Simulation summary

DFT-LDA gives a neutral Co vacancy defect (next to 6 Al, 6 Co and 2 Ge) in orthorhombic Al<sub>3</sub>Co<sub>4</sub>Ge (space group Pmmm, #47) (32 atoms per supercell, pure elements as reference) (remark: doubtful: it includes the strain energy of another functional's geometry) a defect formation energy of 0.7 eV.
r2SCAN meta-GGA gives a neutral Ni-on-Sb antisite (4-fold site) in La2IrNi4Sb3 (space group P-4m2) (30-atom cell, from the pure elements) a defect formation energy of 1.4 eV.
SevenNet-l3i5 (machine-learned potential) gives neutral O in an interstitial position in monoclinic Ag<sub>4</sub>SrGe<sub>2</sub> (space group P2/m, #10) (28 atoms per supercell, pure elements as reference) a defect formation energy of -1.7 eV.
HSE06 hybrid DFT predicts that a neutral U vacancy defect in tetragonal IrUSi<sub>3</sub> (space group I4mm, #107) (25 atoms per supercell, pure elements as reference) (remark: doubtful: it includes the strain energy of another functional's geometry) has a defect formation energy of 3.8 eV.
r2SCAN+SOC gives a neutral Al vacancy defect in orthorhombic AlGa<sub>3</sub>P<sub>2</sub>Sb<sub>2</sub> (space group Amm2, #38) (32 atoms per supercell, pure elements as reference) a defect formation energy of 2.8 eV.
r2SCAN meta-GGA predicts that a neutral Pd vacancy defect (site 2 of 3) in tetragonal InPd<sub>4</sub>La<sub>2</sub>Ge<sub>3</sub> (space group P-4m2, #115) (30 atoms per supercell, pure elements as reference) has a defect formation energy of 1.7 eV.
rVV10 predicts that neutral Cu in an interstitial position in orthorhombic Mo<sub>2</sub>S<sub>3</sub>Se (space group Pmc2<sub>1</sub>, #26) (24 atoms per supercell, pure elements as reference) has a defect formation energy of 1.2 eV.
SevenNet-l3i5 (machine-learned potential) predicts that a neutral Se vacancy (2-fold site) in Al5As3Se3 (space group Pm) (33-atom cell, from the pure elements) has a defect formation energy of 2.7 eV.